Q: What does GGA-PBEsol give for Li2LaPd2 [No. 69]?
A: The volume is 19.0 Å³ per atom.